Computed values

[r2SCAN+rVV10//rev-vdW-DF2] Ni(CH3CH(CH3)NCHCHNC(CH3)CH3)(iPr-dad) adsorbed on Ni/Si-terminated NiSi(111) precovered with 13.0 Si per nm², 1.54 nm² cell, iPr-dad: 1,4-diisopropyl-1,4-diazabutadiene (remark: the same calculation in rev-vdW-DF2 missed its lab check on clean surfaces; the surface itself rearranges; the search may have missed a lower arrangement of the layer): formation energy (against Ni(s), CH4(g), NH3(g) and H2(g)) = 15.38 eV, change in adsorption energy from the clean surface (positive if weaker) = 1.67 eV
[DD-PBE0] an interstitial O2 molecule in amorphous In-Ga-Zn oxide (In:Ga:Zn = 2:1:1), mean over sites beside voids, Fermi level at the conduction band minimum, against O2 gas (remark: a learned potential made the glass; not checked against measurements, and a related check on crystals missed; without dispersion): formation energy (charge 0) = 1.11 eV, formation energy (charge -1) = 0.16 eV, formation energy (charge -2) = -0.66 eV